We ran HSE on an Os-for-Ga substitution (Os_Ga) in monoclinic gallium oxide (S = 3/2 center of charge +2 and roughly Cs symmetry, on the Ga site coordinated by 6 O at 2.00 Å on average) and found that its total net spin on gallium atoms is 0.07 electrons, its total net spin on oxygen atoms is 0.84 electrons and its total net spin on osmium atoms is 2.09 electrons.

When the reaction C2H4(g) → C2H4* (addition to dangling bonds; one C atom bonds to the bare site) at a bare Si atom on 3C-SiC(001)-2×1, otherwise covered with H (H on an adjacent Si, 1.52 nm² surface cell) is calculated with ωB97M-V//r²SCAN+rVV10 (remark: not checked against measurements), the E_ads of the unreacted molecule (negative = bound) is -0.25 eV and the reaction energy relative to the separated reactants is -0.89 eV.